Calculated properties

Calculations on the etch step CHF3(g) → CHF2 (on 1 P) + F (on 1 Ga) (CHF3 breaking its C-F bond) on bare GaP(110) surface (1.25 nm² cell) with r2SCAN+rVV10 (remark: not checked against measurements) yield an adsorption energy of the reactant in the initial state, negative when bound of -0.33 eV and an E(product) − E(separated reactants) of -1.00 eV.

With r2SCAN+rVV10, we obtain for the etch step (*Si)2SiBr2 + HBr(g) → (*Si)SiBr3 + *SiH (HBr breaking the Si-Si back bond; once the site has reacted with 1 HBr) on Si(111) surface with each topmost Si atom bonded to one H atom (1.15 nm² cell) (remark: not checked against measurements) an energy of adsorption before reaction (negative = favourable) of -0.23 eV and a reaction energy at the most favourable site found (product relative to separated reactants) of -0.39 eV.

With HSE06-D3(BJ)//r2SCAN+rVV10, we obtain for the ligand transfer F* + Si(CH3)3(OCH3) → OCH3* + SiF(CH3)3, which hands OCH3 to a top Si atom (originally bonded to 3 O and 1 F) on α-cristobalite SiO2(101), θ(F) = 4.9 nm⁻² (1.63 nm² cell) (remark: not checked against measurements) an adsorption energy of the reactant in the initial state, negative when bound of -0.49 eV, a reaction energy from the separated reactants to the separated products of -0.29 eV, an energy of the adsorbed product state with respect to the separated reactants of -0.64 eV and a ΔE_des of the gaseous product of 0.35 eV.

Calculations on the ligand transfer F* + HCl → Cl* + HF, which hands Cl to the added Zn atom (originally bonded to 5 F) on ZnF2(110) with one added ZnF2 unit (1.65 nm² cell) with ωB97M-V//r2SCAN+rVV10 (remark: not checked against measurements) yield an adsorption energy of the reactant in the initial state, negative when bound of -0.60 eV, an energy of the adsorbed product state with respect to the separated reactants of -0.84 eV and an E_rxn for the most stable form of the surface found, isolated reactants to isolated products of -0.42 eV.

Calculations on the reaction SiH4(g) + Cl* → SiH3* + HCl(g) (exchange with a surface group; the two bonds swap partners) at a surface Ge atom on Ge(110) surface covered with adsorbed chlorine (1.36 nm² cell) with HSE06-D3(BJ)//r2SCAN+rVV10 (remark: not checked against measurements; includes the strain of a crowded layer) yield a ΔE_ads before reaction (negative if bound) of -0.17 eV and a reaction energy from separated reactants to separated products of 0.03 eV.

With RPBE//r2SCAN+rVV10, we obtain for the reaction NH3 → NH2* + H* (dissociative adsorption) on bare Cu(100) (1.01 nm² cell) (remark: not checked against measurements) a ΔE_ads before reaction (negative if bound) of -0.30 eV, an energy of the product relative to the separated reactants of 0.27 eV and a reaction energy relative to the separated reactants, product at the best site found of 0.21 eV.

With r2SCAN+rVV10, we obtain for the ligand transfer F* + Al(NMe2)3 → NMe2* + AlF(NMe2)2, which hands NMe2 to the added Al atom (originally bonded to 5 F) on α-AlF3(01-12) with one extra AlF3 formula unit (1.92 nm² cell) (remark: not checked against measurements) an adsorption energy of the reactant in the initial state, negative when bound of -3.02 eV and an E_rxn for the most stable form of the surface found, isolated reactants to isolated products of -0.80 eV.

Calculations on the reaction H(g) + H* → H2(g) (abstraction by a radical) at a surface C atom on H-covered diamond (110) surface (1.07 nm² cell) with ωB97M-V//r2SCAN+rVV10 (remark: not checked against measurements) yield a ΔE_ads before reaction (negative if bound) of 0.10 eV, a reaction energy from separated reactants to separated products of -0.22 eV, a pre-desorption reaction energy, from separated reactants to adsorbed products of -0.32 eV and an energy of desorption of the gaseous product of 0.10 eV.

With r2SCAN+rVV10, we obtain for the reaction N-TiCl3* + H → N-TiCl2* + HCl (ligand's removal by a hydrogen atom; following N-H* + TiCl4 → N-TiCl3* + HCl; the grafted Ti is bonded to one N and two NH of the surface) on TiN(111), with a full layer of NH in the places of the next N (0.93 nm² cell) (remark: not checked against measurements) a ΔE_ads before reaction (negative if bound) of -0.13 eV, a reaction energy from separated reactants to separated products of -1.49 eV, a pre-desorption reaction energy, from separated reactants to adsorbed products of -1.95 eV and an energy of desorption of the gaseous product of 0.46 eV.

With ωB97M-V//r2SCAN+rVV10, we obtain for the reaction O-H* + Ti(OiPr)4 → O-Ti(OiPr)3* + iPrOH (first ligand exchange) on hydroxylated ZnO(10-10) (wurtzite) with 3.0 terminal OH, 3.0 bridging OH and 3.0 H2O per square nanometre (1.34 nm² cell) (remark: not checked against measurements) a ΔE_ads before reaction (negative if bound) of -1.61 eV, a reaction energy from separated reactants to separated products of -0.01 eV, an E_rxn at the most stable site found (separated products vs. separated reactants) of -0.93 eV, a pre-desorption reaction energy, from separated reactants to adsorbed products of -1.32 eV and an energy of desorption of the gaseous product of 1.31 eV.

With r2SCAN+rVV10, we obtain for the etch step *AsH + HF(g) → F (on 1 Ga) + *AsH-H (HF splitting its H-F bond; once the site has reacted with 1 HF) on bare (110) surface of GaAs (1.35 nm² cell) (remark: not checked against measurements) an energy of adsorption before reaction (negative = favourable) of -0.97 eV and an E(product) − E(separated reactants) of -0.07 eV.

With HSE06-D3(BJ)//r2SCAN+rVV10, we obtain for the etch step (*N)2(*NH)SiCl + HF(g) → (*N)(*NH)SiClF + *NH (HF breaking the Si-N back bond (to *N)) on β-Si3N4(0001) surface with 6.0 Cl atoms and 6.0 NH groups per nm² (1.50 nm² cell) (remark: not checked against measurements) an energy of adsorption before reaction (negative = favourable) of -0.16 eV, an E(product) − E(separated reactants) of 0.24 eV and a reaction energy at the most favourable site found (product relative to separated reactants) of 0.14 eV.

Calculations on the reaction O-AlEt2* + O3 → O-AlEt(CH2CH2-OOOH)* (oxidant's insertion; following O-H* + AlEt3 → O-AlEt2* + C2H6; the grafted Al is bonded to one O and one OH of the surface) on hydroxylated α-Al2O3(0001) with 15.3 bridging OH/nm² (1.37 nm² cell) with HSE06-D3(BJ)//r2SCAN+rVV10 (remark: not checked against measurements; its electronic state is in doubt) yield a ΔE_ads before reaction (negative if bound) of -0.18 eV.

With r2SCAN+rVV10, we obtain for the ligand transfer F* + TiCl4 → Cl* + TiFCl3, which hands Cl to a top Cd atom (originally bonded to 7 F) on (111) surface of CdF2 (1.50 nm² cell) (remark: not checked against measurements) an adsorption energy of the reactant in the initial state, negative when bound of -1.67 eV, a reaction energy from the separated reactants to the separated products of -0.98 eV, an energy of the adsorbed product state with respect to the separated reactants of -2.20 eV and a ΔE_des of the gaseous product of 1.22 eV.

With r2SCAN+rVV10, we obtain for the reaction O-H* + Ga(NEt2)3 → O-Ga(NEt2)2* + HNEt2 (first ligand exchange) on hydroxylated β-Ga2O3(010), with 5.8 terminal OH and 5.8 bridging OH per nm² (1.37 nm² cell) (remark: not checked against measurements) a ΔE_ads before reaction (negative if bound) of -1.84 eV, an E_rxn at the most stable site found (separated products vs. separated reactants) of -1.90 eV and a pre-desorption reaction energy, from separated reactants to adsorbed products of -1.74 eV.

With r2SCAN+rVV10, we obtain for the ligand transfer F* + HI → I* + HF, which hands I to a top In atom (originally bonded to 3 O and 3 F) on fluorinated bixbyite In2O3(111) with 3.4 F/nm² (1.78 nm² cell) (remark: not checked against measurements; the reagent may bind far more strongly at the surface's O) an adsorption energy of the reactant in the initial state, negative when bound of -0.32 eV.

With ωB97M-V//r2SCAN+rVV10, we obtain for the reaction H2Se(g) → SeH* + H* (dissociative adsorption; SeH goes to the In atom and H to the P atom) at two bonded surface atoms (bare In and bare P) on bare InP(110) (1.47 nm² cell) (remark: not checked against measurements) a ΔE_ads before reaction (negative if bound) of -0.77 eV and an energy of the product relative to the separated reactants of -1.41 eV.

With r2SCAN+rVV10, we obtain for the ligand transfer F* + TiCl4 → Cl* + TiFCl3, which hands Cl to a top Zr atom (originally bonded to 6 F; already with 1 Cl in place of as many F) on β-ZrF4(100) surface (1.54 nm² cell) (remark: not checked against measurements) an adsorption energy of the reactant in the initial state, negative when bound of -0.77 eV, a reaction energy from the separated reactants to the separated products of 0.28 eV, an energy of the adsorbed product state with respect to the separated reactants of -0.34 eV and a ΔE_des of the gaseous product of 0.62 eV.

With HSE06-D3(BJ)//r2SCAN+rVV10, we obtain for the reaction TiCl4 → TiCl3* + Cl* (dissociative adsorption) on m-WO3(001) (clean) (1.08 nm² cell) (remark: not checked against measurements) a ΔE_ads before reaction (negative if bound) of -1.08 eV, an energy of the product relative to the separated reactants of -0.68 eV and a reaction energy relative to the separated reactants, product at the best site found of -0.56 eV.

With r2SCAN+rVV10, we obtain for the reaction Ga(C2H5)3(g) → Ga(C2H5)2* + C2H5* (dissociative adsorption) at the two atoms of one dimer (bare As and bare As) on clean InAs(001)-β2(2×4) (the dimer is a top one, 2.96 nm² cell) (remark: not checked against measurements) a ΔE_ads before reaction (negative if bound) of -1.02 eV and an energy of the product relative to the separated reactants of -1.76 eV.

With rev-vdW-DF2//r2SCAN+rVV10, we obtain for the ligand transfer Cl* + HCOOH → HCOO* + HCl, which hands HCOO to a top La atom (originally bonded to 8 Cl) on (10-10) surface of LaCl3 (1.96 nm² cell) (remark: not checked against measurements) an adsorption energy of the reactant in the initial state, negative when bound of -1.01 eV, a reaction energy from the separated reactants to the separated products of -0.31 eV, an energy of the adsorbed product state with respect to the separated reactants of -0.52 eV and a ΔE_des of the gaseous product of 0.21 eV.

With rev-vdW-DF2//r2SCAN+rVV10, we obtain for the etch step Br2(g) → Br (on 1 O) + Br (on 1 Zr) (Br2 breaking its Br-Br bond) on clean m-ZrO2 (-111) surface (1.33 nm² cell) (remark: not checked against measurements) an energy of adsorption before reaction (negative = favourable) of -0.82 eV and an E(product) − E(separated reactants) of -0.49 eV.

With r2SCAN+rVV10, we obtain for the ligand transfer F* + Hhfac → hfac* + HF, which hands hfac to a top Li atom (originally bonded to 5 F) on (100) surface of LiF (1.18 nm² cell) (remark: not checked against measurements) an adsorption energy of the reactant in the initial state, negative when bound of -0.82 eV and an E_rxn for the most stable form of the surface found, isolated reactants to isolated products of 0.64 eV.

Calculations on the reaction Si-H* + WF6 → Si-WF5* + HF (ligand exchange on a hydrogen-ended surface) on 4H-SiC(0001), with one H on each top Si atom (0.98 nm² cell) with r2SCAN+rVV10 (remark: not checked against measurements; on the hexagonally stacked one of this polytype's two terraces) yield a pre-reaction adsorption energy (negative = energetically favorable) of -0.22 eV, a reaction energy from separated reactants to separated products of 2.28 eV, a pre-desorption reaction energy E_rxn (vs. separated reactants) of 2.31 eV and a volatile by-product desorption energy of -0.03 eV.

With HSE06-D3(BJ)//r2SCAN+rVV10, we obtain for the reaction O-Sn(iPr)(NMe2)2* + H2O → O-Sn(iPr)(NMe2)(OH)* + HNMe2 (co-reactant's ligand exchange; following O-H* + Sn(iPr)(NMe2)3 → O-Sn(iPr)(NMe2)2* + HNMe2; the grafted Sn is bonded to one O of the surface) on hydroxylated rutile SnO2(110) with 4.7 terminal OH and 4.7 bridging OH per nm² (1.29 nm² cell) (remark: not checked against measurements; sensitive to the slab's thickness) a ΔE_ads before reaction (negative if bound) of -0.65 eV.

With rev-vdW-DF2//r2SCAN+rVV10, we obtain for the reaction O-Sn(NMe2)3* + H2O → O-Sn(NMe2)2(OH)* + HNMe2 (co-reactant's ligand exchange; following O-H* + Sn(NMe2)4 → O-Sn(NMe2)3* + HNMe2; the grafted Sn is bonded to two O of the surface) on hydroxylated monoclinic HfO2(-111), with 2.3 terminal OH and 2.3 bridging OH per nm² (1.31 nm² cell) (remark: not checked against measurements) a ΔE_ads before reaction (negative if bound) of -1.19 eV, a reaction energy from separated reactants to separated products of -0.38 eV, a pre-desorption reaction energy, from separated reactants to adsorbed products of -0.77 eV and an energy of desorption of the gaseous product of 0.38 eV.

With RPBE//r2SCAN+rVV10, we obtain for the ligand transfer F* + AlCl(CH3)2 → Cl* + AlF(CH3)2, which hands Cl to a top La atom (originally bonded to 9 F; already with 1 Cl in place of as many F) on LaF3(0001) (1.33 nm² cell) (remark: not checked against measurements) an adsorption energy of the reactant in the initial state, negative when bound of -0.62 eV.

Calculations on the etch step (*Ge)(*Si)GeCl2 + H(g) → (*Si)GeHCl2 + *Ge• (H• breaking the Ge-Ge back bond; once the site has reacted with 1 Cl2) on dimerized Si0.5Ge0.5(100)-(2×1) with all dimer atoms singly capped by chlorine (at a site with one Ge that starts bonded to Cl at 2.18, Cl at 2.27, Si at 2.44 and Ge at 2.52 Å, whose 2.52 Å bond breaks, 1.22 nm² cell) with HSE06-D3(BJ)//r2SCAN+rVV10 with a ωB97M-V cluster correction (remark: not checked against measurements; includes the strain of a crowded layer; one random arrangement of the alloy) yield an energy of adsorption before reaction (negative = favourable) of 0.00 eV.

Calculations on the reaction N2H4 → NH2* + NH2* (dissociative adsorption) on clean (111) surface of Pt (1.07 nm² cell) with RPBE//r2SCAN+rVV10 (remark: not checked against measurements; its electronic state is in doubt) yield a ΔE_ads before reaction (negative if bound) of -0.74 eV and a reaction energy relative to the separated reactants, product at the best site found of -0.69 eV.

Calculations on the reaction Zn(CH3)2(g) → ZnCH3* + CH3* (dissociative adsorption; ZnCH3 goes to the Sb atom and CH3 to the Ga atom) at two bonded surface atoms (bare Ga and bare Sb) on bare GaSb(110) (1.58 nm² cell) with ωB97M-V//r2SCAN+rVV10 (remark: not checked against measurements) yield a ΔE_ads before reaction (negative if bound) of -0.77 eV and an energy of the product relative to the separated reactants of -1.29 eV.

Calculations on the reaction Ni(CO)4 → Ni(CO)3* + CO* (dissociative adsorption) on bare W(110) (1.13 nm² cell) with RPBE//r2SCAN+rVV10 (remark: not checked against measurements) yield a ΔE_ads before reaction (negative if bound) of -2.61 eV, an energy of the product relative to the separated reactants of -2.54 eV and a reaction energy relative to the separated reactants, product at the best site found of -2.92 eV.

Calculations on the reaction MeOH → OMe* + H* (dissociative adsorption) on bare RuO2(110) surface (1.18 nm² cell) with r2SCAN+rVV10 (remark: not checked against measurements; r2SCAN+rVV10's magnetism here may be an artefact) yield a ΔE_ads before reaction (negative if bound) of -1.69 eV and an energy of the product relative to the separated reactants of -1.88 eV.